First-principles data

LaNiSi [I41md], neutral Si vacancy, 30-atom cell
functional: DFT-LDA
density of states within about 0.4 eV of the Fermi energy: 0.814 states/eV per atom

Cd4SeTe3 [Pm], Ga substituting for Cd (site 2 of 4), 1 in 16
functional: GGA-PBEsol
ΔE_sub: 0.90 eV